First-principles data

4H-SiC in P63mc, Ca on C's site, 4H polytype, hexagonal (h) C site, charge +3, 1 unpaired electron, Ca relaxed off the site, no free-carrier scattering, 1e20 defects/cm³, averaged over directions by PBEsol (partly with r2SCAN force constants) + T-matrix and Boltzmann transport (remark: the same calculation in r2SCAN missed its lab check on dopants that give free carriers; the defect's scattering is probably a little low; leaves out scattering by the defect's spin or reorientation; may not be converged in the phonon mesh; rough, as its electronic state depends on the k-points) -> lattice contribution to the thermal conductivity at 200 K 200 W/m·K, lattice contribution to the thermal conductivity at 400 K 99.1 W/m·K, lattice contribution to the thermal conductivity at 600 K 72.1 W/m·K
zinc(II) selenide, C replacing Zn (CZn), neutral charge state, defect density 1×10²⁰ cm⁻³ by PBEsol (partly with r2SCAN force constants) + T-matrix and Boltzmann transport (remark: the same calculation in r2SCAN missed its lab check; from a small supercell, whose images affect the defect strongly) -> lattice contribution to the thermal conductivity at 200 K 14.4 W/m·K, lattice contribution to the thermal conductivity at 400 K 8.25 W/m·K, lattice contribution to the thermal conductivity at 600 K 5.66 W/m·K
rhombohedral indium gallium zinc oxide in R3m, As replacing O (AsO), 1×10^20 uncharged defects per cm³, each with 1 unpaired electron, at O positions with 1 Ga and 3 Zn in the first shell, ordered lattice, mean over all directions by HSE06 (partly with r2SCAN force constants) + T-matrix and Boltzmann transport (remark: the same calculation in r2SCAN missed its lab check; leaves out scattering by the defect's spin or reorientation; the real, disordered material conducts heat much less well) -> lattice contribution to the thermal conductivity at 200 K 20.2 W/m·K, lattice contribution to the thermal conductivity at 400 K 10.7 W/m·K, lattice contribution to the thermal conductivity at 600 K 7.56 W/m·K